Simulation summary

compound	space group	functional	calculated band gap [eV]
Bi₂Sb₂SiO₈	Pcca	HSE06	2.91
Zn₂NH₂F₃	Amm2	r2SCAN	2.38